| Crystal | Symmetry | Method | Result |
|---|---|---|---|
| C4H6N2O7SSr | P-1, triclinic | r2SCAN+rVV10 | mean Bader charge (Sr) 1.71 e; mean Bader charge (C) 1.18 e; mean Bader charge (O) -1.28 e; mean Bader charge (N) -1.35 e; mean Bader charge (H) 0.63 e; mean Bader charge (S) 1.44 e |
| La2Pd4InAs3 | P-4m2 | DFT-r2SCAN | mean Bader charge (La) 1.62 e; mean Bader charge (Pd) -0.54 e; mean Bader charge (In) 0.45 e; mean Bader charge (As) -0.52 e |
| PdAg2 | I4/mmm, tetragonal | DFT-r2SCAN | mean Bader charge (Pd) -0.16 e; mean Bader charge (Ag) 0.08 e |
| HfCu6Ga6 | Immm, orthorhombic | DFT-r2SCAN | mean Bader charge (Hf) 1.49 e; mean Bader charge (Cu) -0.23 e; mean Bader charge (Ga) -0.02 e |
| Ca2CoB10 | Pbam | DFT-r2SCAN | mean Bader charge (Ca) 1.51 e; mean Bader charge (Co) 0.16 e; mean Bader charge (B) -0.32 e |
| NaTlRaO3 | C2/c, monoclinic | DFT-r2SCAN | mean Bader charge (Na) 0.86 e; mean Bader charge (Tl) 1.38 e; mean Bader charge (Ra) 1.60 e; mean Bader charge (O) -1.28 e |
| SrCuAs2O7 | P21/c, monoclinic | r2SCAN+U | mean Bader charge (Sr) 1.71 e; mean Bader charge (Cu) 1.28 e; mean Bader charge (As) 2.82 e; mean Bader charge (O) -1.23 e |
| NbNi4Zn3 | R-3m, rhombohedral | DFT-r2SCAN | mean Bader charge (Nb) 1.17 e; mean Bader charge (Ni) -0.42 e; mean Bader charge (Zn) 0.17 e |
| NiRh3Pt4 | I4/mmm, tetragonal | DFT-r2SCAN | mean Bader charge (Ni) 0.47 e; mean Bader charge (Rh) 0.17 e; mean Bader charge (Pt) -0.25 e |
| Cr2NiRh9 | P4/mmm, tetragonal | DFT-r2SCAN | mean Bader charge (Cr) 1.03 e; mean Bader charge (Ni) 0.25 e; mean Bader charge (Rh) -0.26 e |
| TaMo2O8 | Cm, monoclinic | r2SCAN+U | mean Bader charge (Ta) 3.05 e; mean Bader charge (Mo) 2.73 e; mean Bader charge (O) -1.06 e |
| Ba3CuGa4 | Pmmn | DFT-r2SCAN | mean Bader charge (Ba) 1.16 e; mean Bader charge (Cu) -0.54 e; mean Bader charge (Ga) -0.73 e |